First-principles data

According to DFT-r2SCAN, a (001)-oriented RhMg5 surface (space group C2/m, no. 12) (Mg-terminated, with Mg and Rh beneath) has a vacuum work function of 3.42 eV.
At the DFT-r2SCAN level, a (001)-oriented PdNiSi2 surface (space group Pmc21, no. 26) (terminated by half a layer of Si, with Si and NiPd beneath) shows a vacuum work function of 4.70 eV.
According to DFT-r2SCAN, a (001)-oriented CoMn2Ge surface (space group Imm2, no. 44) (MnCo-terminated, with MnGe beneath) has a vacuum work function of 4.55 eV.
At the DFT-r2SCAN level, a (100)-oriented Cr3Ta3C surface (space group Fd-3m, no. 227) (Ta-terminated, with 2 Cr beneath) shows a vacuum work function of 4.03 eV.
At the DFT-r2SCAN level, a (10-1)-oriented Sc3SiSe2 surface (space group C2/c, no. 15) (Sc-terminated, with ScSiSe2 beneath) shows a vacuum work function of 3.51 eV.
According to DFT-r2SCAN, a (100)-oriented L21 SnZrCo2 surface (ZrSn-terminated, with 2 Co beneath) has a vacuum work function of 3.62 eV.
At the DFT-r2SCAN level, the (110) surface of C15 CaPd2 (space group Fd-3m) (ending in CaPd over Pd) shows a vacuum work function of 3.08 eV.
At the DFT-r2SCAN level, a (11-21) slab of diiron silicide (Fe2Si) (space group P-62m, no. 189) (FeSi-terminated, with 3 Fe beneath) shows a vacuum work function of 4.67 eV.
At the DFT-r2SCAN level, a (10-10)-oriented La5Si3O13 surface (space group P63/m, no. 176) (terminated by 2 O, with SiO beneath) shows a vacuum work function of 3.88 eV.
At the DFT-r2SCAN level, a (20-1)-oriented Al4Zn2Ca3 surface (space group C2/m, no. 12) (Zn-terminated, with Ca beneath) shows a vacuum work function of 3.50 eV.
At the DFT-r2SCAN level, the (110) surface of Ni3Ga (space group Pm-3m) (ending in half a plane of Ni over NiGa) shows a vacuum work function of 4.34 eV.
At the DFT-r2SCAN level, the (11-20) surface of Tb3Mn3Ga2Si (space group P-62m) (ending in Mn over 2 Tb) shows a vacuum work function of 2.90 eV.